At the rVV10 level, Se3TeZn4 (Pmm2) shows a lowest optical phonon frequency at Γ (imaginary shown as negative) of 43.39 1/cm.

At the PET-OMAD-S (machine-learned potential) level, AsGe4Sb3Sr2 (Cm) shows a lowest optical phonon frequency at Γ (imaginary shown as negative) of 45.64 1/cm.

According to r²SCAN, CdMg2Te4Zn (P-4m2) (+3% biaxial strain in the (110) plane, other dimensions held) has a lowest optical phonon frequency at Γ (imaginary shown as negative) of 36.69 1/cm, a ⟨ε_∞⟩ of 6.205 and a static refractive index n(0) averaged over directions of 2.491.

At the MACE-MPA-0 (machine-learned potential) level, GaInPSb (R3m) (on the lattice of InAlPSb) shows a lowest optical phonon frequency at Γ (imaginary shown as negative) of 33.35 1/cm.